{"formula": "NiAl2O4", "sg": "I41/amd", "case": "Hg substituting for Al, 1 in 8", "xc": "hybrid DFT (HSE06)", "average DOS within approximately ±0.4 eV of the Fermi level [states/eV per atom]": 0.096, "spin polarization ratio near the Fermi energy [%]": -92.65, "cell spin magnetic moment [μB]": 9, "largest on-site spin moment [μB]": 1.768}
{"formula": "Sn3 Ti5", "sg": "P63/mcm", "xc": "vdW-DF2", "average DOS within approximately ±0.4 eV of the Fermi level [states/eV per atom]": 0.978}
{"formula": "As6 Pt4 Sr1", "sg": "C2/c", "case": "Si substitutional on As (SiAs) (site 2 of 3), substituted fraction x = 1/24", "xc": "DFT (r2SCAN)", "energy of substitution [eV]": 0.62}
{"formula": "MnPt2Zn8", "sg": "Immm", "case": "(010) surface, 10.5 Å film", "xc": "SOGGA", "remark": "not the ground state", "magnetic moment [μ_B/atom]": 0.32}